Relaxed structures from a DFT study of interstitial O at the coincidence interface of Al-terminated θ-CuAl2(001) with N-terminated WC-type TaN(0001)

They can include metastable forms and reference structures, such as a clean host or a free molecule. Learned potentials proposed many of the starting structures, and made any amorphous part.

A slab (Al70Cu35N60OTa45), relaxed in r2SCAN with the first 48 atoms held:
211
Lattice="6.0007 6.0007 0 -12.0015 6.0007 0 0 0 35.67" pbc="T T F"
Ta 0.441 1.294 13.439
Ta 2.414 3.296 13.401
Ta -6.003 5.741 13.444
Ta -8.792 6.501 13.379
Ta -3.972 7.672 13.428
Ta -4.737 10.483 13.443
Ta -2.379 2.1 13.466
Ta -5.167 2.895 13.484
Ta -0.363 4.107 13.478
Ta -3.17 4.881 13.535
Ta 4.445 5.267 13.467
Ta 1.62 6.073 13.479
Ta -1.151 6.881 13.515
Ta -6.811 8.509 13.485
Ta -2.006 9.705 13.464
N 0.851 2.896 14.829
N -1.916 3.66 14.823
N -4.884 4.519 14.79
N -7.643 5.353 14.808
N 0.045 5.705 14.819
N -10.351 6.089 14.806
N -2.757 6.54 14.824
N -5.588 7.357 14.766
N 2.057 7.645 14.844
N -8.462 8.091 14.787
N -3.585 9.213 14.848
N -1.157 0.886 14.882
N 2.834 4.846 14.869
N -6.291 10.122 14.871
N -0.752 8.518 15.038
Al -6.489 4.3 15.822
Al -5.239 8.851 15.843
Al -0.708 2.571 15.868
Al 3.184 6.413 15.864
Al -8.789 6.513 15.942
Al -2.411 8.03 15.896
Al -5.866 11.696 15.854
Al 2.431 3.262 15.98
Cu -4.394 6.072 15.993
Al 0.871 7.958 16.275
Cu -2.256 4.601 16.615
Al 0.235 5.35 16.665
Al -6.303 6.619 17.544
Al -4.516 4.263 17.617
Cu -1.063 0.654 17.703
Cu -2.762 2.56 17.84
Cu -3.429 9.233 17.809
Cu -8.434 8.206 17.868
N -1.25 0.968 6.515
N 0.751 2.969 6.51
N -2.046 3.766 6.535
N -4.841 4.563 6.535
N 2.753 4.971 6.513
N -7.643 5.363 6.508
N -0.045 5.766 6.534
N -10.449 6.167 6.499
N -2.842 6.563 6.536
N -5.645 7.365 6.513
N 1.955 7.767 6.533
N -8.447 8.169 6.498
N -0.841 8.562 6.533
N -3.644 9.365 6.512
N -6.45 10.17 6.506
Ta 0.403 1.316 7.564
Ta -2.394 2.115 7.592
Ta -5.192 2.912 7.6
Ta 2.405 3.318 7.561
Ta -0.393 4.114 7.589
Ta -3.191 4.912 7.605
Ta 4.405 5.317 7.573
Ta -5.994 5.714 7.578
Ta 1.607 6.115 7.591
Ta -8.796 6.516 7.553
Ta -1.191 6.912 7.603
Ta -3.994 7.715 7.579
Ta -6.795 8.516 7.566
Ta -1.993 9.714 7.578
Ta -4.796 10.516 7.564
N -1.177 0.894 9.141
N 0.822 2.896 9.135
N 2.827 4.899 9.139
N -7.568 5.285 9.136
N -10.377 6.09 9.124
N -5.571 7.291 9.14
N -8.372 8.095 9.124
N -3.567 9.287 9.14
N -6.373 10.092 9.134
N -1.975 3.694 9.162
N -4.768 4.488 9.164
N 0.027 5.695 9.161
N -2.766 6.486 9.165
N 2.026 7.694 9.161
N -0.768 8.487 9.162
Ta 0.423 1.292 10.541
Ta 2.426 3.295 10.534
Ta -8.775 6.491 10.524
Ta -6.774 8.494 10.546
Ta -4.773 10.489 10.542
Ta -2.374 2.093 10.57
Ta -5.172 2.892 10.581
Ta -0.375 4.094 10.568
Ta -3.172 4.889 10.589
Ta 4.429 5.293 10.554
Ta -5.972 5.692 10.555
Ta 1.628 6.094 10.569
Ta -1.17 6.891 10.585
Ta -3.97 7.686 10.554
Ta -1.968 9.688 10.557
N -1.175 0.89 11.993
N 0.82 2.891 11.977
N -1.981 3.698 12.025
N -4.779 4.498 12.027
N 2.835 4.899 11.992
N -7.58 5.293 11.98
N 0.025 5.701 12.018
N -10.387 6.095 11.968
N -2.764 6.479 12.026
N -5.591 7.309 11.982
N 2.022 7.7 12.018
N -8.379 8.103 11.964
N -0.774 8.499 12.023
N -3.571 9.291 11.986
N -6.373 10.095 11.997
Cu -10.688 7.284 17.713
Cu 2.169 6.384 18.091
Cu -0.369 3.368 18.182
Cu -6.95 3.902 18.19
Cu -3.78 6.673 18.221
Cu -6.075 9.117 18.196
Al -8.816 5.537 18.525
Al 3.873 4.596 18.9
Al -1.658 7.635 19.143
Al -2.315 4.707 19.212
Al -5.511 11.444 19.369
Al 0.3 5.611 19.534
Al -4.348 2.473 19.717
Al 1.752 2.888 19.661
Al -1.502 1.458 19.815
Al -5.578 5.458 19.798
Al -7.338 7.449 19.912
Al -4.38 8.569 19.901
Cu -6.491 3.324 20.587
Cu 2.446 6.255 20.604
Cu -9.586 6.571 20.627
Cu -0.513 3.526 20.666
Cu -3.465 6.386 20.655
Cu -6.484 9.53 20.741
Al -7.605 5.414 21.784
Al -2.533 8.471 21.845
Al 0.42 1.416 21.898
Al -4.459 4.335 21.938
Al -1.478 5.483 21.893
Al 4.486 5.464 21.853
Al 0.43 7.355 21.908
Al -4.465 10.443 21.932
Al -2.64 2.479 21.954
Al 1.483 4.392 22.03
Al -5.628 7.37 22.023
Al -8.616 8.505 22.095
Cu -6.548 3.438 23.003
Cu -3.524 6.432 23.035
Cu -0.564 3.443 23.09
Cu 2.408 6.406 23.131
Cu -9.589 6.411 23.227
Cu -6.521 9.435 23.252
Al -8.578 4.357 24.146
Al -1.477 7.371 24.128
Al -5.763 11.596 24.096
Al -1.67 1.502 24.169
Al -2.611 4.352 24.227
Al 3.413 4.411 24.216
Al -5.601 5.492 24.158
Al -4.55 2.408 24.32
Al 0.374 5.409 24.348
Al -7.552 7.346 24.347
Al -4.489 8.435 24.279
Al 1.493 2.46 24.353
Cu -6.538 3.418 25.434
Cu -3.448 6.509 25.467
Cu -0.532 3.313 25.558
Al -6.483 9.562 25.93
Al -9.919 6.039 26.017
Al 2.502 6.351 25.965
Cu -0.063 7.143 26.186
Cu -5.692 7.151 26.302
Al -2.693 8.743 26.28
Al -0.613 0.807 26.412
Cu -2.763 2.648 26.413
Al -4.519 4.582 26.431
Cu 3.122 4.082 26.643
Al -7.338 5.353 26.569
Al -1.791 5.178 26.663
Cu -8.179 7.703 26.744
Cu 1.359 2.326 26.874
Cu 0.715 4.962 26.962
O -3.357 8.676 27.966
Al -0.171 9.083 27.958
Al -4.495 10.124 27.999
Al -0.58 3.299 28.238
Al -3.401 6.82 28.175
Cu 1.555 7.395 28.161
Al -7.101 10.749 28.392
Al -6.508 8.104 28.595
Al -2.095 1.237 28.724
Al -3.449 3.74 28.72
Al 0.727 0.761 28.763
Al -5.686 5.579 28.827
Al -8.543 6.082 28.847
Al -0.638 6.321 28.769
Al -9.166 8.708 28.911
Al 2.154 5.163 28.963

A slab (Al70Cu35N60OTa45), relaxed in r2SCAN with the first 48 atoms held:
211
Lattice="6.0007 6.0007 0 -12.0015 6.0007 0 0 0 35.67" pbc="T T F"
Ta 0.441 1.294 13.439
Ta 2.414 3.296 13.401
Ta -6.003 5.741 13.444
Ta -8.792 6.501 13.379
Ta -3.972 7.672 13.428
Ta -4.737 10.483 13.443
Ta -2.379 2.1 13.466
Ta -5.167 2.895 13.484
Ta -0.363 4.107 13.478
Ta -3.17 4.881 13.535
Ta 4.445 5.267 13.467
Ta 1.62 6.073 13.479
Ta -1.151 6.881 13.515
Ta -6.811 8.509 13.485
Ta -2.006 9.705 13.464
N 0.851 2.896 14.829
N -1.916 3.66 14.823
N -4.884 4.519 14.79
N -7.643 5.353 14.808
N 0.045 5.705 14.819
N -10.351 6.089 14.806
N -2.757 6.54 14.824
N -5.588 7.357 14.766
N 2.057 7.645 14.844
N -8.462 8.091 14.787
N -3.585 9.213 14.848
N -1.157 0.886 14.882
N 2.834 4.846 14.869
N -6.291 10.122 14.871
N -0.752 8.518 15.038
Al -6.489 4.3 15.822
Al -5.239 8.851 15.843
Al -0.708 2.571 15.868
Al 3.184 6.413 15.864
Al -8.789 6.513 15.942
Al -2.411 8.03 15.896
Al -5.866 11.696 15.854
Al 2.431 3.262 15.98
Cu -4.394 6.072 15.993
Al 0.871 7.958 16.275
Cu -2.256 4.601 16.615
Al 0.235 5.35 16.665
Al -6.303 6.619 17.544
Al -4.516 4.263 17.617
Cu -1.063 0.654 17.703
Cu -2.762 2.56 17.84
Cu -3.429 9.233 17.809
Cu -8.434 8.206 17.868
O -0.086 5.808 5.161
N -0.012 5.735 6.38
N -1.235 0.955 6.523
N 0.771 2.981 6.502
N -2.029 3.767 6.523
N -4.829 4.552 6.524
N 2.742 4.953 6.505
N -7.634 5.339 6.515
N -10.44 6.152 6.504
N -2.802 6.527 6.528
N -5.619 7.359 6.52
N 1.956 7.75 6.521
N -8.42 8.145 6.501
N -0.805 8.524 6.525
N -3.628 9.351 6.528
N -6.434 10.162 6.511
Ta 0.403 1.327 7.564
Ta -2.384 2.103 7.605
Ta -5.185 2.909 7.577
Ta 2.406 3.315 7.551
Ta -0.41 4.069 7.623
Ta -3.189 4.905 7.582
Ta 4.393 5.317 7.573
Ta -5.991 5.71 7.57
Ta 1.651 6.131 7.624
Ta -8.794 6.513 7.553
Ta -1.226 6.947 7.629
Ta -3.972 7.703 7.594
Ta -6.793 8.513 7.566
Ta -1.983 9.692 7.593
Ta -4.792 10.51 7.564
N -1.176 0.892 9.15
N 0.819 2.893 9.136
N 2.829 4.902 9.141
N -7.568 5.285 9.134
N 0.019 5.703 9.099
N -10.376 6.091 9.123
N -5.571 7.291 9.139
N -8.369 8.092 9.125
N -3.571 9.291 9.147
N -6.375 10.092 9.133
N -1.974 3.689 9.17
N -4.768 4.488 9.159
N -2.773 6.5 9.168
N 2.032 7.693 9.169
N -0.782 8.494 9.165
Ta 0.424 1.29 10.543
Ta 2.426 3.294 10.533
Ta -8.774 6.49 10.525
Ta -6.773 8.493 10.547
Ta -4.773 10.489 10.543
Ta -2.372 2.091 10.575
Ta -5.172 2.891 10.577
Ta -0.374 4.097 10.564
Ta -3.172 4.889 10.585
Ta 4.431 5.292 10.556
Ta -5.971 5.691 10.553
Ta 1.624 6.093 10.565
Ta -1.17 6.891 10.582
Ta -3.972 7.687 10.559
Ta -1.97 9.689 10.562
N -1.175 0.889 11.994
N 0.82 2.893 11.976
N -1.979 3.699 12.023
N -4.777 4.497 12.023
N 2.833 4.9 11.99
N -7.579 5.294 11.981
N 0.024 5.701 12.018
N -10.386 6.095 11.968
N -2.763 6.479 12.024
N -5.591 7.308 11.983
N 2.021 7.698 12.016
N -8.379 8.103 11.963
N -0.774 8.498 12.021
N -3.572 9.291 11.988
N -6.373 10.095 11.997
Cu -10.684 7.274 17.721
Cu 2.156 6.402 18.078
Cu -0.386 3.387 18.163
Cu -6.933 3.859 18.222
Cu -3.801 6.683 18.249
Cu -6.063 9.092 18.194
Al -8.79 5.525 18.526
Al 3.869 4.61 18.898
Al -2.338 4.735 19.219
Al -1.695 7.642 19.214
Al -5.493 11.416 19.328
Al 0.293 5.644 19.516
Al 1.734 2.923 19.614
Al -4.433 2.538 19.706
Al -1.479 1.486 19.808
Al -5.585 5.428 19.816
Al -7.326 7.44 19.91
Al -4.366 8.596 19.93
Cu -0.531 3.578 20.626
Cu 2.428 6.36 20.578
Cu -9.592 6.599 20.589
Cu -6.555 3.347 20.688
Cu -3.508 6.394 20.717
Cu -6.499 9.545 20.71
Al -7.627 5.434 21.836
Al 4.488 5.506 21.791
Al 0.422 1.459 21.867
Al -2.66 2.579 21.899
Al 1.489 4.444 21.942
Al -1.509 5.524 21.904
Al 0.389 7.392 21.947
Al -2.574 8.475 21.94
Al -4.481 10.472 21.93
Al -4.529 4.368 22.024
Al -5.651 7.366 22.025
Al -8.628 8.533 22.04
Cu -0.559 3.495 23.039
Cu -6.598 3.446 23.136
Cu -3.55 6.445 23.125
Cu 2.415 6.48 23.081
Cu -9.599 6.453 23.2
Cu -6.543 9.474 23.224
Al -1.617 1.574 24.061
Al 3.372 4.425 24.092
Al -5.775 11.64 24.088
Al -8.623 4.407 24.225
Al 0.362 5.493 24.164
Al -4.539 8.467 24.235
Al -4.599 2.498 24.313
Al 1.448 2.5 24.315
Al -2.575 4.429 24.274
Al -5.65 5.51 24.269
Al -7.583 7.415 24.348
Al -1.576 7.415 24.323
Cu -6.711 3.367 25.61
Cu -0.493 3.504 25.584
Cu -3.565 6.472 25.574
Al 2.531 6.406 25.758
Al -9.951 6.04 26.029
Al -6.537 9.759 25.954
Cu -2.782 2.704 26.106
Cu -5.761 7.356 26.292
Al -0.654 0.992 26.352
Cu 2.878 4.161 26.473
Al -3.338 9.095 26.528
Al -4.696 4.453 26.551
Al -7.397 5.484 26.613
Cu 0.323 5.624 26.601
Cu 1.373 2.275 26.791
Cu -8.191 7.862 26.768
Cu -1.596 7.384 26.917
Al -2.048 4.901 27.089
Cu 1.081 7.939 27.188
Al -3.823 6.717 28.09
Al -0.7 9.289 28.247
Al 0.041 3.724 28.34
Al 4.576 5.169 28.252
Al -4.785 10.477 28.314
Al -2.304 1.908 28.504
Al 1.987 5.733 28.536
Al -6.461 8.39 28.594
Al 0.46 1.084 28.824
Al 2.743 3.071 28.818
Al -8.813 6.399 28.839
Al -0.562 6.442 28.941
Al -3.996 3.919 29.052
Al -6.121 5.731 29.095

A slab (Al70Cu35N60Ta45), relaxed in r2SCAN with the first 48 atoms held:
210
Lattice="6.0007 6.0007 0 -12.0015 6.0007 0 0 0 35.67" pbc="T T F"
Ta 0.441 1.294 13.439
Ta 2.414 3.296 13.401
Ta -6.003 5.741 13.444
Ta -8.792 6.501 13.379
Ta -3.972 7.672 13.428
Ta -4.737 10.483 13.443
Ta -2.379 2.1 13.466
Ta -5.167 2.895 13.484
Ta -0.363 4.107 13.478
Ta -3.17 4.881 13.535
Ta 4.445 5.267 13.467
Ta 1.62 6.073 13.479
Ta -1.151 6.881 13.515
Ta -6.811 8.509 13.485
Ta -2.006 9.705 13.464
N 0.851 2.896 14.829
N -1.916 3.66 14.823
N -4.884 4.519 14.79
N -7.643 5.353 14.808
N 0.045 5.705 14.819
N -10.351 6.089 14.806
N -2.757 6.54 14.824
N -5.588 7.357 14.766
N 2.057 7.645 14.844
N -8.462 8.091 14.787
N -3.585 9.213 14.848
N -1.157 0.886 14.882
N 2.834 4.846 14.869
N -6.291 10.122 14.871
N -0.752 8.518 15.038
Al -6.489 4.3 15.822
Al -5.239 8.851 15.843
Al -0.708 2.571 15.868
Al 3.184 6.413 15.864
Al -8.789 6.513 15.942
Al -2.411 8.03 15.896
Al -5.866 11.696 15.854
Al 2.431 3.262 15.98
Cu -4.394 6.072 15.993
Al 0.871 7.958 16.275
Cu -2.256 4.601 16.615
Al 0.235 5.35 16.665
Al -6.303 6.619 17.544
Al -4.516 4.263 17.617
Cu -1.063 0.654 17.703
Cu -2.762 2.56 17.84
Cu -3.429 9.233 17.809
Cu -8.434 8.206 17.868
N -1.25 0.969 6.514
N 0.751 2.969 6.51
N -2.046 3.767 6.535
N -4.841 4.563 6.535
N 2.753 4.971 6.513
N -7.643 5.363 6.508
N -0.045 5.767 6.534
N -10.45 6.168 6.499
N -2.842 6.563 6.536
N -5.645 7.366 6.512
N 1.955 7.767 6.534
N -8.447 8.17 6.498
N -0.841 8.562 6.533
N -3.644 9.366 6.512
N -6.45 10.17 6.506
Ta 0.403 1.316 7.564
Ta -2.394 2.114 7.592
Ta -5.192 2.912 7.6
Ta 2.404 3.318 7.562
Ta -0.394 4.114 7.589
Ta -3.191 4.912 7.605
Ta 4.404 5.318 7.573
Ta -5.994 5.714 7.578
Ta 1.607 6.115 7.591
Ta -8.796 6.516 7.553
Ta -1.191 6.912 7.602
Ta -3.994 7.715 7.578
Ta -6.795 8.517 7.566
Ta -1.993 9.714 7.578
Ta -4.796 10.516 7.564
N -1.177 0.893 9.141
N 0.822 2.896 9.135
N 2.827 4.899 9.14
N -7.568 5.285 9.136
N -10.377 6.09 9.124
N -5.571 7.291 9.14
N -8.372 8.095 9.125
N -3.567 9.287 9.14
N -6.373 10.092 9.134
N -1.975 3.694 9.162
N -4.768 4.488 9.163
N 0.027 5.695 9.161
N -2.765 6.486 9.165
N 2.027 7.694 9.161
N -0.768 8.487 9.162
Ta 0.423 1.292 10.541
Ta 2.426 3.295 10.535
Ta -8.775 6.49 10.524
Ta -6.774 8.494 10.546
Ta -4.773 10.489 10.542
Ta -2.374 2.093 10.571
Ta -5.172 2.892 10.581
Ta -0.375 4.093 10.568
Ta -3.172 4.889 10.588
Ta 4.429 5.293 10.554
Ta -5.972 5.692 10.555
Ta 1.628 6.094 10.569
Ta -1.17 6.891 10.585
Ta -3.97 7.686 10.554
Ta -1.968 9.687 10.557
N -1.175 0.89 11.993
N 0.82 2.891 11.978
N -1.98 3.698 12.025
N -4.779 4.498 12.026
N 2.835 4.899 11.992
N -7.58 5.293 11.98
N 0.025 5.701 12.019
N -10.387 6.095 11.968
N -2.764 6.479 12.026
N -5.59 7.309 11.982
N 2.022 7.699 12.018
N -8.379 8.103 11.964
N -0.774 8.499 12.023
N -3.571 9.29 11.986
N -6.373 10.095 11.997
Cu -10.685 7.275 17.721
Cu 2.157 6.402 18.079
Cu -0.385 3.387 18.163
Cu -6.934 3.861 18.222
Cu -3.8 6.684 18.248
Cu -6.063 9.092 18.195
Al -8.791 5.526 18.525
Al 3.87 4.61 18.9
Al -2.338 4.736 19.219
Al -1.694 7.643 19.212
Al -5.493 11.417 19.328
Al 0.294 5.646 19.517
Al 1.735 2.924 19.615
Al -4.43 2.538 19.707
Al -1.478 1.487 19.808
Al -5.583 5.429 19.815
Al -7.325 7.441 19.91
Al -4.367 8.597 19.93
Cu -0.53 3.579 20.625
Cu 2.43 6.36 20.58
Cu -9.59 6.6 20.589
Cu -6.552 3.347 20.687
Cu -3.507 6.397 20.716
Cu -6.498 9.546 20.712
Al -7.625 5.435 21.835
Al 4.489 5.507 21.794
Al 0.423 1.459 21.865
Al -2.659 2.58 21.899
Al 1.49 4.444 21.945
Al -1.508 5.526 21.903
Al 0.39 7.393 21.948
Al -2.573 8.478 21.937
Al -4.48 10.474 21.93
Al -4.527 4.369 22.023
Al -5.65 7.367 22.026
Al -8.625 8.534 22.042
Cu -0.559 3.498 23.038
Cu -6.596 3.449 23.134
Cu -3.55 6.447 23.123
Cu 2.417 6.479 23.084
Cu -9.596 6.455 23.199
Cu -6.54 9.475 23.227
Al -1.615 1.574 24.06
Al 3.376 4.423 24.099
Al -5.771 11.642 24.089
Al -8.62 4.411 24.226
Al 0.36 5.498 24.167
Al -4.535 8.467 24.236
Al -4.596 2.501 24.313
Al 1.444 2.502 24.307
Al -2.575 4.431 24.275
Al -5.648 5.511 24.269
Al -1.577 7.421 24.317
Al -7.582 7.416 24.352
Cu -6.707 3.368 25.608
Cu -0.493 3.508 25.581
Cu -3.559 6.473 25.573
Al 2.534 6.407 25.756
Al -9.946 6.058 26.029
Al -6.523 9.757 25.956
Cu -2.778 2.704 26.107
Cu -5.756 7.35 26.293
Al -0.646 1.002 26.352
Cu 2.918 4.174 26.49
Al -3.325 9.092 26.526
Al -4.692 4.455 26.55
Al -7.397 5.482 26.614
Cu 0.336 5.614 26.609
Cu 1.382 2.303 26.782
Cu -8.184 7.862 26.774
Cu -1.583 7.378 26.91
Al -2.042 4.899 27.091
Cu 1.085 7.937 27.187
Al -3.814 6.718 28.089
Al -0.699 9.286 28.247
Al 4.597 5.178 28.258
Al -4.763 10.479 28.306
Al 0.047 3.729 28.359
Al -2.288 1.915 28.507
Al 2.005 5.737 28.535
Al -6.448 8.394 28.593
Al 0.487 1.088 28.814
Al 2.753 3.071 28.821
Al -8.791 6.4 28.849
Al -0.551 6.446 28.941
Al -3.994 3.915 29.051
Al -6.112 5.728 29.093

A slab (Al70Cu35N60OTa45), relaxed in r2SCAN with the first 48 atoms held:
211
Lattice="6.0007 6.0007 0 -12.0015 6.0007 0 0 0 35.67" pbc="T T F"
Ta 0.441 1.294 13.439
Ta 2.414 3.296 13.401
Ta -6.003 5.741 13.444
Ta -8.792 6.501 13.379
Ta -3.972 7.672 13.428
Ta -4.737 10.483 13.443
Ta -2.379 2.1 13.466
Ta -5.167 2.895 13.484
Ta -0.363 4.107 13.478
Ta -3.17 4.881 13.535
Ta 4.445 5.267 13.467
Ta 1.62 6.073 13.479
Ta -1.151 6.881 13.515
Ta -6.811 8.509 13.485
Ta -2.006 9.705 13.464
N 0.851 2.896 14.829
N -1.916 3.66 14.823
N -4.884 4.519 14.79
N -7.643 5.353 14.808
N 0.045 5.705 14.819
N -10.351 6.089 14.806
N -2.757 6.54 14.824
N -5.588 7.357 14.766
N 2.057 7.645 14.844
N -8.462 8.091 14.787
N -3.585 9.213 14.848
N -1.157 0.886 14.882
N 2.834 4.846 14.869
N -6.291 10.122 14.871
N -0.752 8.518 15.038
Al -6.489 4.3 15.822
Al -5.239 8.851 15.843
Al -0.708 2.571 15.868
Al 3.184 6.413 15.864
Al -8.789 6.513 15.942
Al -2.411 8.03 15.896
Al -5.866 11.696 15.854
Al 2.431 3.262 15.98
Cu -4.394 6.072 15.993
Al 0.871 7.958 16.275
Cu -2.256 4.601 16.615
Al 0.235 5.35 16.665
Al -6.303 6.619 17.544
Al -4.516 4.263 17.617
Cu -1.063 0.654 17.703
Cu -2.762 2.56 17.84
Cu -3.429 9.233 17.809
Cu -8.434 8.206 17.868
O -2.084 3.803 5.16
N -2.014 3.736 6.38
N -1.229 0.98 6.506
N 0.741 2.951 6.502
N -4.799 4.526 6.526
N 2.768 4.958 6.522
N -7.617 5.355 6.516
N -0.044 5.749 6.522
N -10.422 6.143 6.502
N -2.804 6.522 6.527
N -5.628 7.35 6.529
N 1.974 7.768 6.522
N -8.43 8.162 6.505
N -0.828 8.55 6.523
N -3.635 9.342 6.52
N -6.441 10.154 6.512
Ta 0.405 1.314 7.554
Ta -2.41 2.07 7.625
Ta -5.19 2.905 7.578
Ta 2.393 3.317 7.562
Ta -0.349 4.13 7.623
Ta -3.226 4.946 7.631
Ta 4.403 5.328 7.572
Ta -5.972 5.702 7.593
Ta 1.616 6.105 7.603
Ta -8.793 6.513 7.555
Ta -1.185 6.91 7.58
Ta -3.983 7.693 7.594
Ta -6.789 8.51 7.568
Ta -1.989 9.71 7.571
Ta -4.794 10.513 7.564
N -1.18 0.891 9.142
N 0.825 2.898 9.136
N -1.982 3.702 9.1
N 2.828 4.897 9.149
N -7.568 5.285 9.135
N -10.374 6.087 9.125
N -5.575 7.295 9.147
N -8.374 8.095 9.124
N -3.568 9.287 9.139
N -6.373 10.094 9.133
N -4.776 4.502 9.166
N 0.032 5.694 9.169
N -2.78 6.494 9.168
N 2.027 7.688 9.169
N -0.768 8.487 9.158
Ta 0.423 1.291 10.54
Ta 2.428 3.293 10.536
Ta -8.774 6.489 10.526
Ta -6.774 8.494 10.548
Ta -4.772 10.489 10.543
Ta -2.373 2.096 10.567
Ta -5.172 2.891 10.577
Ta -0.379 4.092 10.564
Ta -3.173 4.89 10.585
Ta 4.431 5.292 10.556
Ta -5.974 5.693 10.559
Ta 1.63 6.092 10.574
Ta -1.169 6.89 10.581
Ta -3.972 7.688 10.559
Ta -1.967 9.687 10.556
N -1.176 0.892 11.991
N 0.819 2.892 11.976
N -1.981 3.698 12.024
N -4.778 4.498 12.024
N 2.836 4.899 11.992
N -7.581 5.292 11.981
N 0.024 5.699 12.017
N -10.388 6.095 11.968
N -2.763 6.478 12.024
N -5.591 7.31 11.984
N 2.023 7.7 12.016
N -8.379 8.102 11.965
N -0.773 8.498 12.021
N -3.57 9.291 11.987
N -6.373 10.095 11.997
Cu -10.682 7.284 17.733
Cu 2.151 6.401 18.083
Cu -0.391 3.391 18.165
Cu -6.93 3.856 18.214
Cu -3.801 6.684 18.247
Cu -6.064 9.099 18.194
Al -8.783 5.523 18.518
Al 3.875 4.615 18.897
Al -2.349 4.73 19.225
Al -1.695 7.647 19.213
Al -5.495 11.423 19.323
Al 0.278 5.648 19.523
Al 1.728 2.967 19.608
Al -4.439 2.516 19.694
Al -1.493 1.472 19.81
Al -5.581 5.437 19.807
Al -7.311 7.45 19.907
Al -4.37 8.602 19.929
Cu -0.547 3.569 20.627
Cu 2.416 6.339 20.594
Cu -9.596 6.628 20.551
Cu -6.548 3.355 20.675
Cu -3.503 6.403 20.708
Cu -6.496 9.555 20.719
Al -7.622 5.442 21.805
Al 4.481 5.506 21.82
Al 0.416 1.458 21.864
Al -2.681 2.541 21.906
Al -1.507 5.526 21.904
Al -2.572 8.496 21.927
Al -4.485 10.48 21.931
Al -4.529 4.369 22.011
Al 1.462 4.44 21.974
Al -5.655 7.375 22.037
Al 0.388 7.397 21.955
Al -8.626 8.561 22.027
Cu -0.575 3.476 23.029
Cu -6.594 3.466 23.119
Cu -9.593 6.479 23.127
Cu -3.558 6.463 23.103
Cu 2.389 6.458 23.116
Cu -6.543 9.478 23.236
Al -1.615 1.518 24.065
Al 3.374 4.421 24.118
Al -5.719 11.629 24.133
Al -2.648 4.371 24.177
Al -8.621 4.471 24.194
Al 0.316 5.477 24.225
Al -4.523 8.504 24.246
Al -4.625 2.457 24.334
Al 1.475 2.472 24.334
Al -5.611 5.492 24.3
Al -7.593 7.396 24.324
Al -1.582 7.452 24.288
Cu -0.546 3.416 25.508
Cu -3.58 6.528 25.547
Cu -6.656 3.402 25.589
Al 2.518 6.361 25.824
Al -6.585 9.741 25.983
Cu -2.832 2.71 26.161
Al -10.071 5.92 26.231
Cu -5.782 7.365 26.263
Al -0.772 0.954 26.422
Cu 2.837 4.082 26.491
Al -3.174 9.185 26.485
Al -7.384 5.498 26.582
Al -4.682 4.487 26.734
Al -2.03 5.039 26.72
Cu 0.41 5.383 26.713
Cu -8.283 7.778 26.742
Cu 1.272 2.253 26.827
Cu -1.484 7.4 26.87
Cu 0.975 7.889 27.045
Al -3.729 6.948 28.063
Al -0.511 3.372 28.167
Al -0.771 9.302 28.243
Al 4.537 5.064 28.305
Al -4.791 10.23 28.37
Al -2.701 1.701 28.508
Al -6.548 8.223 28.59
Al 1.834 5.462 28.71
Al 0.555 0.872 28.802
Al 2.715 2.917 28.835
Al -0.849 6.093 28.93
Al -8.695 6.204 28.868
Al -3.163 4.341 29.148
Al -5.86 5.634 29.052
